{"compound": "tetragonal Co4Ni5(100) surface", "space_group": "I4/mmm, no. 139", "system": "11.0-Å-thick slab", "method": "SOGGA", "remark": "doubtful: it includes the strain energy of another functional's geometry", "specific surface energy [J/m2]": 2.95}
{"compound": "trigonal C2CrMo3N2(11-20) surface", "space_group": "P3m1, no. 156", "system": "5.6-Å-thick slab", "method": "r²SCAN+rVV10", "remark": "doubtful: it includes the strain energy of another functional's geometry", "specific surface energy [J/m2]": 3.18}